formula  space group  case  method  formation energy per atom [eV atom⁻¹]  expt.
ScRh2Te4  C2/m  -  DFT-r2SCAN  -0.73  -
PbRbF3  Pnma, No. 62  -  DFT-r2SCAN  -2.68  -
LiBiCr2O8  P3  no spin  r²SCAN+rVV10  -1.74  -
2H-ScCuO2  -  -  DFT-HSE06  -2.53  -
MnCoSbO6  C2, No. 5  -  r²SCAN+U  -1.48  -
zuktamrurite (FeP2)  -  -  DFT-r2SCAN  -0.43  formation enthalpy = -42 kcal/mol (298 K)
Hf2InSbO8  C2/c, No. 15  -  DFT-r2SCAN  -2.74  -
MgSb2As2  P41212, No. 92  -  DFT-r2SCAN  -0.25  -